First-principles data

Within RPBE//rev-vdW-DF2, an adlayer of Cp on Si-terminated C54-TiSi2(111) (lateral cell area: 1.82 nm²) (remark: not checked against measurements; the surface itself rearranges; at best metastable in rev-vdW-DF2) is found to have a mean energy of formation per adsorbate from CH4(g) and H2(g) at 5.5 per nm² of 7.81 eV.
Within ωB97M-V/SMD//B3LYP-D4, the aqueous MoO2(OH)-OMoO2OH + H3PO4 reaction (Mo–O cleavage, MoO3 cluster model) (3 added explicit waters, c(etchant) = 1 mol/L, via initial addition of the new group to the metal) (remark: this method missed its lab check; includes the metal's uptake of water; the metal may hold too few waters; forms with a further bridge, which can be much lower, were left out) is found to have a reactant-complex free energy at 25 °C, referenced to the free reactants of 10.6 kJ/mol, an activation free energy from the separated reactants to the first transition state (Mo–O bond formation) at 25 °C of 28.0 kJ/mol, a Gibbs free energy of the intermediate (bond intact, new non-water ligand on the metal) relative to the separated reactants at 25 °C of 18.1 kJ/mol, a free energy of the second transition state (Mo–O bond breaking) relative to the isolated reactants at 25 °C of 29.2 kJ/mol and a Gibbs free energy change from the separated reactants to the product complex at 25 °C of 18.5 kJ/mol.
Within optB88-vdW//r²SCAN+rVV10, the reaction MoOCl4 → MoCl4* + O* at a full inhibitor layer of 3-hexyne (bound by hexyne → C6H9* + ½ H2; 3.3 per nm²) on bare Mo(110) (1.54 nm² cell) (remark: not checked against measurements) is found to have an E(adsorbed products) − E(separated reactants) of -1.89 eV.
A pair made of an As dopant on a Si site and the O vacancy (As_Si–V_O) in low quartz (SiO2) (net spin moment: 1 μB for charge 0, 0 μB for charge -1) was studied in HSE06 (remark: such energies were too low in their lab check), where its vertical emission energy for recombination of a conduction band electron with the defect in charge state 0 equals 0.84 eV, its vertical photoionization energy for electron emission from charge state -1 equals 3.97 eV, its vertical PL energy, valence band hole captured by the defect at q = -1 equals 3.85 eV and its E_abs for hole photoemission to the valence band from q = 0 (vertical) equals 6.98 eV.
A pair made of a N dopant on an O site and the O vacancy (N_O–V_O) in wurtzite ZnO (global-minimum configuration found for each charge state) was studied in DD-r²SCAN (remark: its two charges lie on unlike sites or axes; not checked against measurements), where its (1+/1−) defect level above the top of the valence band equals 2.53 eV, its linear pressure coefficient of ε(+1/-1) − E_VBM equals -61 meV/GPa and its pressure coefficient of the (+1/-1) transition level relative to the conduction band, as depth below the CBM equals 76 meV/GPa.
Within LDA, a perovskite (SrTiO3)_4 cell with 1 O missing and Er occupying 2 of the Ti positions (configuration: lowest-energy found, stress: none, space group: Pm, axes: pseudocubic (a ≤ b ≤ c)) (remark: the same calculation in r2SCAN+rVV10 missed its lab check; omits the quantum motion that keeps real SrTiO3 non-polar) is found to have an ω_soft (E ∥ a) of 164 cm⁻¹, a soft TO mode frequency for E ∥ b of 200 cm⁻¹, a soft-mode frequency along the c axis of 138 cm⁻¹, a Δε_soft/ε_ion along a of 0.24, a soft-mode share of the b-axis lattice permittivity of 0.18 and a proportion of the ionic dielectric response along c arising from the soft phonon of 0.12.
A C dopant on a B site (C_B) in hexagonal BN (at the measured lattice, charge 0, spin 1/2, about C3v symmetry, nucleus: N with 3 B at 1.44 to 1.45 Å, 2.89 Å from the atom with the most spin, mean of 3 alike) was studied in HSE06, where its a_iso(¹⁴N) equals 0.07 MHz, its axial part b of the ¹⁴N hyperfine interaction (A∥ = a_iso + 2b) equals 0.68 MHz, its CQ(¹⁴N) equals -0.17 MHz, its ηQ equals 0.72, its local spin population from Voronoi analysis equals 0.012 electrons and its integrated p spin density inside the atomic PAW sphere equals 0.008 electrons.
Interstitial Tc in diamond cubic Si (Fd-3m) (in its lowest form at each charge) was studied in DD-r²SCAN, where its minimum principal component of the elastic dipole tensor for q = 0 (positive = expansive) equals -0.1 eV, its P2 (q = 0), elastic dipole tensor eigenvalue with P1 ≤ P2 ≤ P3 (positive for expansion) equals 1.1 eV and its elastic dipole tensor, max. principal value (q = 0, > 0 for expansion) equals 1.1 eV.
Within HSE06, the Cl_O defect in amorphous InGaZnO4 with a low mass density of 4.75 g cm⁻³ (EF = EC, μ = ½E(Cl2) and ½E(O2), site with original d(O–Ga) = 1.83 Å, d(O–Zn) = 2.00 Å, d(O–In) = 2.06 Å) (remark: a learned potential made the glass; not checked against measurements; one site in one model) is found to have a formation energy of the defect in the +1 charge state of 1.79 eV.
A Ga atom (neighbours O at 1.78, 1.80, 1.91 and 1.93 Å; nearest metal Ga at 2.95 Å; 4.72 Å from the defect) at an O vacancy (charge +1; the missing O was bonded to 1 In and 2 Ga; nearest metals Ga at 1.7 Å, In at 2.1 Å, Ga at 2.6 Å, Ga at 2.6 Å and Ga at 3.4 Å) in amorphous oxide with a metal composition of In:Ga:Zn = 2:3:1 was studied in r2SCAN (remark: not checked against measurements; a learned potential made the glass; this method's Ga and In couplings were 30 to 70% too small in two measured radicals; the isotropic part lacks core polarization; this form is never the stable one in HSE06), where its isotropic hyperfine coupling a_iso of gallium-69 equals 79.9 MHz, its smallest-magnitude ⁶⁹Ga A-tensor principal value equals 76.5 MHz, its intermediate-magnitude principal value of the ⁶⁹Ga hyperfine tensor equals 77.0 MHz and its ⁶⁹Ga hyperfine coupling Azz (largest-magnitude principal value) equals 86.0 MHz.
Within r2SCAN, La on Ti's site in rhombohedral BaTiO3 (R3m) is found to have a Bader charge on La for defect charge state q = -1 of 2.04 e.
Within HSE06, a Fe dopant on a Si site (Fe_Si) in zinc-blende SiC (remark: less sure for a partly filled d or f shell; a charge may not be stable; this method missed its lab check) is found to have a (2+/1+) defect level above the top of the valence band of 0.10 eV and a (2+/1+) defect level below the bottom of the conduction band of 2.12 eV.
A pair made of a F dopant on an O site and a Si dopant on a La site (F_O–Si_La) in hexagonal La2O3 (global-minimum configuration found for each charge state) was studied in HSE06 (remark: its two charges lie on unlike sites or axes; not checked against measurements), where its CTL (+2/0) referenced to the valence band edge, cell volume changed hydrostatically by -1.5% equals 4.617 eV, its CTL (+2/0) referenced to the valence band edge, cell volume changed hydrostatically by +1.5% equals 4.578 eV, its (+2/0) charge transition level above the VBM at -2% biaxial strain in the (001) plane equals 4.788 eV, its (+2/0) charge transition level above the VBM at +2% biaxial strain in the (001) plane equals 4.321 eV, its defect level E(+2/0) − Ev in the most stable orientation, uniaxially stressed along [100] to -1% strain equals 4.587 eV and its defect level E(+2/0) − Ev in the most stable orientation, uniaxially stressed along [100] to +1% strain equals 4.574 eV.
One Ne atom in hydrogenated amorphous silicon, with 10% H (modelled as H12Si108) (at one cell's lowest site, centred 2.47 Å from the nearest atom of the undisturbed glass, closest contact Ne to H 2.41 Å) was studied in r²SCAN on r²SCAN+rVV10 geometries (remark: not checked against measurements; a learned potential made the glass; bonds of the glass change), where its gas insertion energy E_ins (w.r.t. the free gas, negative for binding) equals 0.25 eV.
Within PBEsol, o-HfO2 (Pca2₁, polar) (coherently strained (011) film, -3% biaxial, single ferroelectric domain, 1-axis long, 3-axis parallel to the fluorite-referenced polarization) (remark: not checked against measurements) is found to have a 33 component of the piezoelectric stress tensor e of -1.51 C/m², a 31 component of the piezoelectric stress tensor e of -0.77 C/m², a 32 component of the piezoelectric stress tensor e of -1.18 C/m², a 15 component of the piezoelectric stress tensor e of 0.06 C/m² and a 24 component of the piezoelectric stress tensor e of 0.98 C/m².
a suspended 6-cation-layer-thick TiO2 membrane cut parallel to the (112) plane of anatase (I41/amd) (1 NH3 adsorbed on each surface per 29 Å² cell) was studied in HSE06 on r²SCAN+rVV10 geometries (remark: not checked against measurements), where its surface formation energy (mean of both faces, relative to the crystal and free NH3 at 0 K) equals 0.25 J/m^2 and its mean NH3 uptake energy per molecule, relative to the adsorbate-free film (negative if downhill) equals -1.133 eV.